Simulation summary

| Crystal | Space group | System | Theory | Remark | Atomic volume [A^3/atom] |
|---|---|---|---|---|---|
| Rh3O4 | Fd-3m, no. 227 | - | DFT-PBE | - | 12 |
| NaLi2CuO2 | I4mm | +1.5% biaxial strain in the (001) plane | DFT-PBEsol | - | 12 |
| HfNb2CN2 | P3m1 | +2% biaxial strain in the (11-20) plane | PET-OMat-S (machine-learned potential) | - | 12 |
| Mo4SSe7 | P3m1 | -0.5% biaxial strain in the (0001) plane | GFN1-xTB (tight binding) | doubtful: it relaxed to a cell whose proportions differ from the given one's by over 8% | 20 |